Simulation summary

1. amorphous oxide of In and Ga in the atomic ratio 1:5, Ga atom (bonded to 5 O; 3.17 Å from the defect) at an O vacancy holding two H (charge 0; as two H on metals; the missing O was bonded to 1 In and 2 Ga; nearest metals Ga at 1.6 Å, Ga at 2.1 Å, In at 2.4 Å, Ga at 3.2 Å and Ga at 3.6 Å): r2SCAN (remark: such values missed their lab check; a learned potential made the glass) ⁷¹Ga QCC (C_Q) -12.4 MHz, asymmetry parameter of the nuclear quadrupole interaction 0.50
2. amorphous oxide of Ga and Zn in the atomic ratio 5:1, Ga atom (bonded to 5 O; 3.91 Å from the defect) at an O vacancy with one H 2.2 Å away (charge -1; as H on metal; the missing O was bonded to 2 Ga and 1 Zn; the metals nearest to the vacant site are Ga at 1.6 Å, Ga at 1.7 Å, Zn at 2.4 Å, Ga at 3.0 Å and Ga at 3.1 Å): HSE06 on r2SCAN geometries (remark: such values missed their lab check; a learned potential made the glass; metals trap two of the electrons) ⁷¹Ga QCC (C_Q) -7.1 MHz
3. amorphous oxide of Ga and Zn in the atomic ratio 1:1, Ga atom (bonded to 4 O; 3.97 Å from the defect) at interstitial H (charge -1; as a hydroxyl; nearest metals Zn at 2.3 Å, Zn at 2.5 Å, Zn at 2.6 Å, Zn at 2.6 Å and Ga at 2.8 Å): LAK on r2SCAN geometries (remark: such values missed their lab check; a learned potential made the glass; metals trap two of the electrons) ⁷¹Ga QCC (C_Q) -8.3 MHz
4. non-crystalline In–Ga–Zn oxide with [In]:[Ga]:[Zn] = 2:1:2, Ga atom (bonded to 4 O; to 5 O without the defect; 2.05 Å from the defect) at an O vacancy holding one H (charge +1; as H on metal; the missing O was bonded to 2 In and 1 Ga; nearest metals In at 2.0 Å, Ga at 2.0 Å, In at 2.1 Å, Ga at 3.2 Å and Zn at 3.6 Å): HSE06 on r2SCAN geometries (remark: such values missed their lab check; a learned potential made the glass; includes a lasting rearrangement of the glass) ⁷¹Ga QCC (C_Q) 22.2 MHz
5. non-crystalline In–Ga–Zn oxide with [In]:[Ga]:[Zn] = 1:4:1, Ga atom (neighbours O at 1.79, 1.83 and 1.83 Å; H at 1.76 Å; nearest metal Ga at 3.16 Å; 1.76 Å from the defect) at an O vacancy holding one H (charge +1; as H on metal; the missing O was bonded to 3 Ga; nearest metals Ga at 1.8 Å, Ga at 2.0 Å, Ga at 2.5 Å, Ga at 3.4 Å and In at 3.6 Å): LAK on r2SCAN geometries (remark: such values missed their lab check; a learned potential made the glass) ⁷¹Ga QCC (C_Q) 22.7 MHz, asymmetry parameter of the nuclear quadrupole interaction 0.40
6. amorphous oxide of In and Ga in the atomic ratio 2:1, Ga atom (with a share of the trapped electrons; neighbours O at 1.93, 1.94, 2.02 and 2.04 Å; nearest metal In at 2.80 Å; 3.29 Å from the defect) at interstitial H (charge -1; as a hydroxyl; nearest metals Ga at 2.5 Å, In at 2.7 Å, In at 2.8 Å, In at 3.0 Å and In at 3.1 Å): HSE06 on r2SCAN geometries (remark: such values missed their lab check; a learned potential made the glass; it may ionize in a larger cell; metals trap two of the electrons, and in HSE06 such forms are almost never as stable as charge +1; includes a lasting rearrangement of the glass; the sign means little, as η is near 1) ⁷¹Ga QCC (C_Q) -10.1 MHz, asymmetry parameter of the nuclear quadrupole interaction 0.78
7. amorphous Ga2O3, Ga atom (bonded to 5 O; 3.67 Å from the defect) at an O vacancy (charge 0; the missing O was bonded to 3 Ga; nearest metals Ga at 1.4 Å, Ga at 1.6 Å, Ga at 2.3 Å, Ga at 3.1 Å and Ga at 3.6 Å): r2SCAN (remark: such values missed their lab check; a learned potential made the glass) ⁷¹Ga QCC (C_Q) 9.1 MHz, asymmetry parameter of the nuclear quadrupole interaction 0.79
8. non-crystalline In–Ga–Zn oxide with [In]:[Ga]:[Zn] = 1:3:2, Ga atom (bonded to 4 O at 1.78 to 1.88 Å), non-defective cell, melt-quench realization 8: HSE06 on r2SCAN geometries (remark: such values missed their lab check; a learned potential made the glass) ⁷¹Ga QCC (C_Q) -19.6 MHz
9. amorphous oxide of Ga and Zn in the atomic ratio 1:2, Ga atom (bonded to 4 O; 3.04 Å from the defect) at interstitial H (charge +1; as a hydroxyl; nearest metals Zn at 2.3 Å, Zn at 2.5 Å, Ga at 2.6 Å, Zn at 2.8 Å and Zn at 2.9 Å): r2SCAN (remark: such values missed their lab check; a learned potential made the glass) ⁷¹Ga QCC (C_Q) -11.9 MHz, asymmetry parameter of the nuclear quadrupole interaction 0.81
10. non-crystalline In–Ga–Zn oxide with [In]:[Ga]:[Zn] = 2:3:1, Ga atom (with a share of the trapped electrons; neighbours O at 1.84, 1.88 and 1.88 Å; nearest metal In at 2.51 Å; 3.6 Å from the defect) at interstitial H (charge -1; as a hydroxyl; nearest metals Zn at 2.3 Å, Zn at 2.4 Å, In at 2.6 Å, Ga at 2.6 Å and Ga at 2.7 Å): r2SCAN (remark: such values missed their lab check; a learned potential made the glass; metals trap two of the electrons, and in HSE06 such forms are almost never as stable as charge +1; includes a lasting rearrangement of the glass) ⁷¹Ga QCC (C_Q) -10.1 MHz, asymmetry parameter of the nuclear quadrupole interaction 0.30
11. non-crystalline In–Ga–Zn oxide with [In]:[Ga]:[Zn] = 1:1:2, Ga atom (bonded to 4 O at 1.83 to 1.86 Å), non-defective cell, melt-quench realization 8: r2SCAN (remark: such values missed their lab check; a learned potential made the glass) ⁷¹Ga QCC (C_Q) 20.1 MHz, asymmetry parameter of the nuclear quadrupole interaction 0.12
12. amorphous oxide of In and Ga in the atomic ratio 1:2, Ga atom (bonded to 4 O; 1.53 Å from the defect) at an O vacancy (charge 0; the missing O was bonded to 3 Ga; nearest metals Ga at 1.5 Å, Ga at 1.6 Å, Ga at 2.6 Å, In at 3.1 Å and Ga at 3.4 Å): r2SCAN (remark: such values missed their lab check; a learned potential made the glass) ⁷¹Ga QCC (C_Q) -9.1 MHz, asymmetry parameter of the nuclear quadrupole interaction 0.27
13. amorphous oxide of Ga and Zn in the atomic ratio 2:1, Ga atom (bonded to 5 O; 3.97 Å from the defect) at an O vacancy (charge +2; the missing O was bonded to 2 Ga and 1 Zn; nearest metals Zn at 2.2 Å, Ga at 2.9 Å, Ga at 3.4 Å, Ga at 3.4 Å and Zn at 3.4 Å): r2SCAN (remark: such values missed their lab check; a learned potential made the glass; includes a lasting rearrangement of the glass) ⁷¹Ga QCC (C_Q) 17.5 MHz, asymmetry parameter of the nuclear quadrupole interaction 0.32
14. non-crystalline In–Ga–Zn oxide with [In]:[Ga]:[Zn] = 2:1:1, Ga atom (bonded to 5 O; 3.05 Å from the defect) at two interstitial H from a split H2 (charge 0; as one H on metal and a hydroxyl; the metals nearest to either H are In at 1.7 Å, Zn at 2.5 Å, Ga at 2.6 Å, In at 2.6 Å and Ga at 3.0 Å): HSE06 on r2SCAN geometries (remark: such values missed their lab check; a learned potential made the glass; the structure isn't a minimum in HSE06) ⁷¹Ga QCC (C_Q) -17.0 MHz
15. non-crystalline In–Ga–Zn oxide with [In]:[Ga]:[Zn] = 3:2:1, Ga atom (neighbours O at 1.88, 1.89, 1.90, 2.04 and 2.09 Å; nearest metal In at 3.13 Å; 2.39 Å from the defect) at interstitial H (charge +1; as a hydroxyl; nearest metals Zn at 2.3 Å, Ga at 2.4 Å, In at 2.6 Å, Ga at 3.0 Å and In at 3.0 Å): r2SCAN (remark: such values missed their lab check; a learned potential made the glass) ⁷¹Ga QCC (C_Q) 18.0 MHz, asymmetry parameter of the nuclear quadrupole interaction 0.61
16. non-crystalline In–Ga–Zn oxide with [In]:[Ga]:[Zn] = 1:2:1, Ga atom (bonded to 5 O; 2.63 Å from the defect) at interstitial H (charge -1; as H on metal; nearest metals Zn at 1.6 Å, Ga at 1.8 Å, Ga at 2.6 Å, Ga at 3.2 Å and In at 3.2 Å): LAK on r2SCAN geometries (remark: such values missed their lab check; a learned potential made the glass; usually not the lowest form at this charge; includes a lasting rearrangement of the glass) ⁷¹Ga QCC (C_Q) -17.4 MHz
17. non-crystalline In–Ga–Zn oxide with [In]:[Ga]:[Zn] = 1:3:6, Ga atom (bonded to 5 O at 1.87 to 2.01 Å), non-defective cell, melt-quench realization 7: r2SCAN (remark: such values missed their lab check; a learned potential made the glass) ⁷¹Ga QCC (C_Q) -7.9 MHz, asymmetry parameter of the nuclear quadrupole interaction 0.74
18. a-InGaZnO4 (cooling rate 3 K/ps), Ga atom (bonded to 4 O; 3.71 Å from the defect) at an O vacancy holding one H (charge -1; as H on metal; the missing O was bonded to 1 In, 1 Ga and 1 Zn; nearest metals Zn at 1.7 Å, In at 2.0 Å, Ga at 2.6 Å, Ga at 3.4 Å and Ga at 3.6 Å): r2SCAN (remark: such values missed their lab check; a learned potential made the glass; metals trap two of the electrons, and in HSE06 such forms are almost never as stable as charge +1) ⁷¹Ga QCC (C_Q) -26.1 MHz, asymmetry parameter of the nuclear quadrupole interaction 0.38
19. amorphous oxide of Ga and Zn in the atomic ratio 1:5, Ga atom (bonded to 4 O; 3.33 Å from the defect) at an O vacancy (charge +2; the missing O was bonded to 2 Ga and 1 Zn; nearest metals Ga at 2.1 Å, Zn at 2.6 Å, Zn at 3.0 Å, Ga at 3.3 Å and Zn at 3.4 Å): HSE06 on r2SCAN geometries (remark: such values missed their lab check; a learned potential made the glass) ⁷¹Ga QCC (C_Q) 13.6 MHz
20. amorphous oxide of In and Ga in the atomic ratio 1:1, Ga atom (bonded to 4 O at 1.80 to 1.90 Å), non-defective cell, melt-quench realization 6: HSE06 on r2SCAN geometries (remark: such values missed their lab check; a learned potential made the glass) ⁷¹Ga QCC (C_Q) -24.6 MHz